Calculated properties

compound  space group  case  method  remark  static dielectric constant ε0  expt.
α-sodium azide  -  -  DFT (PBEsol)  -  5.0  NaN3 (R-3m): static permittivity 6.4
Ga2AlP2As  Imm2  ε_biax = +3% in the (010) plane  DFT (PBEsol)  doubtful  13.4  -
Y4TeSe3F4  Cm  -  DFT (r2SCAN)  -  16.2  -
rubidium hydrogen sulfide  Cmc21  external pressure of 3 GPa  DFT (PBEsol)  -  6.4  -
ordered Al0.8Ga0.2N  Immm  ε_biax = -2.4% in the (001) plane  DFT (r2SCAN)  -  18.8  -
Rb6Au4BrCl  I4/mmm  -  DFT (PBEsol)  doubtful  9.0  -
Sr2Hf3S8  C2/m  -  DFT (PBEsol)  -  19.7  -
Cs2K2OIBr  I4mm  -  DFT (PBEsol)  -  7.5  -
Ba2CaTe3  P-3m1  -  DFT (PBEsol)  -  12.9  -
LaHTeS  Pm  -  DFT (PBEsol)  -  14.4  -
ordered Cd0.5Zn0.5S  I-42d  -  DFT (PBEsol)  -  9.6  -
Ta2AsPO10  P-4m2  -  DFT (r2SCAN)  -  13.7  -